Al replacing a host Hf atom at the head-to-tail 90° domain wall lying in the (011) plane of orthorhombic Hf₀.₅Zr₀.₅O₂ (Pca2_1, No. 29) (a twin that exchanges b and c, by the operation (a,c,b), cations ordered in planes that alternate along a, charge -1, defect at (0, 0, 0) of the non-polar parent's cell, one defect per 75 Å² of wall) was studied in LDA on r²SCAN+rVV10 geometries (remark: not checked against measurements; the periodic cell distorts the wall's potential step; the wall slides freely from some places; uncorrected for its images' field, which can attract the wall), where its defect binding energy at the domain wall, where positive values favour binding equals 0.277 eV.